Computed values

titanium aluminum gallium oxide Ti₂AlGaO₆ (R3)
functional: RPBE
remark: doubtful: it includes the strain energy of another functional's geometry
energy of mixing from AlGa3O6 and Ti3AlO6 in the R3 structure: 66.48 meV/atom